Simulation summary

Ca-substituted perovskite SrTiO3 (4 Ca on Sr sites per 8 formula units), single SQS, (110) film under -2% biaxial strain, space group Pm, pseudocubic axes a ≤ b | r²SCAN+rVV10 (remark: not checked against measurements; the perovskite cell's tilts and polarity may come from its cation order; for one orientation of the dopants) | mean octahedron–anion–octahedron bond angle 160.6 deg | max(abs(α − 90°), abs(β − 90°), abs(γ − 90°)) 2.0 deg
Ruddlesden-Popper-type Ca2ZrO4, stress-free, space group Pbca, the ideal Ruddlesden-Popper cell's axes a ≤ b | r²SCAN+rVV10 (remark: not checked against measurements) | mean octahedron–anion–octahedron bond angle 146.6 deg | max(abs(α − 90°), abs(β − 90°), abs(γ − 90°)) 1.5 deg